r²SCAN+rVV10 gives the band of the twist of CH2 bonded to C and Zn (mixed with the rock of CH3 bonded to C; one mode per cell) at the reacting site after the step Hf-O-H* + ZnEt2 → Hf-O-ZnEt* + C2H6 (earlier: HfCl4 binds at O-H and loses Cl as HCl, then H2O replaces the grafted group's Cl with OH, releasing HCl (three times)) on α-cristobalite SiO2(101) with 4.9 single silanols per nm² (1.6 nm² cell) (remark: not checked against measurements; the product may have lower forms) an infrared intensity (per cell, field normal to the surface) of 1.8 km/mol.